Simulation summary

(010)-oriented Pt1 Se1 Te1 surface in P21/m, 5.9 Å slab by mBEEF → density of electronic states g(E) within roughly 0.2 eV on either side of the Fermi level 0.429 states/eV per atom
(110)-oriented As1 La2 P1 surface in P4/mmm, 12.1 Å slab by DFT (PBEsol) → density of electronic states g(E) within roughly 0.2 eV on either side of the Fermi level 0.061 states/eV per atom
In2 Ir3 V1 in P4/mmm by DFT (PBEsol) → density of electronic states g(E) within roughly 0.2 eV on either side of the Fermi level 0.689 states/eV per atom, G_Hill 85.40 GPa, Young's modulus (Voigt–Reuss–Hill average) 227.0 GPa, elastic tensor component C11 369.0 GPa, elastic tensor component C12 125.3 GPa, elastic tensor component C13 172.6 GPa
SrLaAg2Ge2 in P-3m1 by EV93 → density of electronic states g(E) within roughly 0.2 eV on either side of the Fermi level 0.579 states/eV per atom
Cu2 Ti1, (10-10)-oriented film, roughly 7 Å in thickness, outermost Cu sites occupied by Ir by MS1 → density of electronic states g(E) within roughly 0.2 eV on either side of the Fermi level 0.819 states/eV per atom
Pd1 Se2, (11-20)-oriented film, roughly 8 Å in thickness, outermost Pd sites occupied by Sn by HISS → density of electronic states g(E) within roughly 0.2 eV on either side of the Fermi level 0.144 states/eV per atom
(110)-oriented Cr1 Ir2 Zn1 surface in P4/mmm, 3.8 Å slab by vdW-DF-cx → density of electronic states g(E) within roughly 0.2 eV on either side of the Fermi level 1.171 states/eV per atom
Co4 Ni1 in I4/m by PBEsol+SOC → density of electronic states g(E) within roughly 0.2 eV on either side of the Fermi level 1.052 states/eV per atom, largest atomic spin magnetic moment 1.611 Bohr magnetons, maximum absolute local orbital moment 0.068 Bohr magnetons
(11-20)-oriented Ag2 Co3 Cu2 surface in R3m, 5.2 Å slab by r2SCAN meta-GGA → density of electronic states g(E) within roughly 0.2 eV on either side of the Fermi level 0.503 states/eV per atom, near-EF spin polarization -40.82 %, largest atomic spin magnetic moment 2.125 Bohr magnetons
(10-10)-oriented Cr1 Ni5 surface in P-62m, 11.0 Å slab by HSE06 hybrid DFT → density of electronic states g(E) within roughly 0.2 eV on either side of the Fermi level 0.279 states/eV per atom, near-EF spin polarization -18.78 %, largest atomic spin magnetic moment 3.252 Bohr magnetons
Cr5 Mo4 in I4/mmm by HSEsol → density of electronic states g(E) within roughly 0.2 eV on either side of the Fermi level 0.428 states/eV per atom
(010)-oriented C4 N1 Zr5 surface in Immm, 9.3 Å slab by r2SCAN meta-GGA → density of electronic states g(E) within roughly 0.2 eV on either side of the Fermi level 0.213 states/eV per atom